DFT results

r2SCAN+rVV10 run on defect pyrochlore phase of CaZrO₃, zero applied stress (remark: not checked against measurements; the defect-pyrochlore cell is probably only metastable; the defect-pyrochlore cell's phonons weren't tested) finished: energy relative to perovskite = 1850.1 meV per formula unit
r2SCAN+rVV10 run on ilmenite-type CdTiO3, stress-free (remark: not checked against measurements; the ilmenite-type cell's phonons weren't tested) finished: energy relative to perovskite = -80.5 meV per formula unit
GGA-PBEsol run on ilmenite-type LaInO3, stress-free (remark: not checked against measurements; the ilmenite-type cell's phonons weren't tested) finished: energy relative to perovskite = 470.4 meV per formula unit
DFT-LDA run on hexagonal 4H-CdHfO₃, zero applied stress (remark: not checked against measurements; the 4H hexagonal cell's phonons weren't tested) finished: energy relative to perovskite = 358.1 meV per formula unit
DFT-LDA run on hexagonal 4H-CaTiO₃, zero applied stress (remark: not checked against measurements; the 4H hexagonal cell's phonons weren't tested) finished: energy relative to perovskite = 505.4 meV per formula unit
r2SCAN+rVV10 run on defect-pyrochlore SrTiO3, stress-free (remark: not checked against measurements; the defect-pyrochlore cell's phonons weren't tested) finished: energy relative to perovskite = 2058.0 meV per formula unit
r2SCAN+rVV10 run on hexagonal 4H-NaTaO₃, zero applied stress (remark: not checked against measurements; the 4H hexagonal cell's phonons weren't tested) finished: energy relative to perovskite = 740.1 meV per formula unit
HSE06 on r2SCAN+rVV10 geometries run on 4H hexagonal PbTiO3, stress-free (remark: not checked against measurements; functionals give different forms of the perovskite cell; functionals give different forms of the 4H hexagonal cell; the 4H hexagonal cell's phonons weren't tested) finished: energy relative to perovskite = 234.1 meV per formula unit